First-principles data

Calculations on the aqueous cleavage of the Sn-O bond of Sn(OH)3-OSn(OH)2CH3 (a cluster model of a tin-oxo resist) by H2O2 (keeping its O-O bond) (3 additional explicit H₂O, etchant at 1 mol L⁻¹, path starting with binding of the new group at the metal center) with ωB97M-V/SMD//B3LYP-D4 (remark: this method missed its lab check; the metal has fewer neighbors than in many solids, so may react far more easily than its film; the metal may hold too few waters; ωB97M-V's barriers on metals are below measured ones; forms with a further bridge, which can be much lower, were left out) yield a continuum solvation component of the Gibbs free energy barrier at 25 °C of 16.8 kJ/mol, a zero-point component ΔE_ZPE of the Gibbs activation energy at 25 °C of 0.5 kJ/mol, a thermal enthalpy contribution to ΔG‡ at 25 °C of -2.5 kJ/mol and an activation entropy term −TΔS‡ at 25 °C of 5.2 kJ/mol.